First-principles data

Task: estimate the harmonic transition-state theory on r2SCAN+rVV10//rev-vdW-DF2 result for the reaction Ni(NO)* → Ni* + NO* on Ni/Si-terminated NiSi(010) (axes b < a < c) (remark: the same calculation in rev-vdW-DF2 missed its lab check on barriers).
Answer: log10 of the forward rate constant in s⁻¹ (200 °C) 6.7, log10 of the forward rate constant in s⁻¹ (300 °C) 7.8, log10 of the forward rate constant in s⁻¹ (400 °C) 8.6 and log10 of the backward rate constant in s⁻¹ (300 °C, per site at unit coverages) 3.2

Q: What does collision-limit rate theory on PBE0-D3(BJ)//ωB97X-D3(BJ) give for the gas-phase ligand exchange MoHCp(CO)3 + Al(CH3)3 → MoH(CH3)(CO)3 + Al(CH3)2Cp (remark: not checked against measurements; no saddle was found, and the real rate may be far lower)?
A: The log10 of an upper bound on the rate constant in cm³ molecule⁻¹ s⁻¹ (100 °C, high-pressure limit) is -42.3, the log10 of an upper bound on the rate constant in cm³ molecule⁻¹ s⁻¹ (200 °C, high-pressure limit) is -34.9, the log10 of an upper bound on the rate constant in cm³ molecule⁻¹ s⁻¹ (300 °C, high-pressure limit) is -30.1 and the log10 of an upper bound on the rate constant in cm³ molecule⁻¹ s⁻¹ (400 °C, high-pressure limit) is -26.8.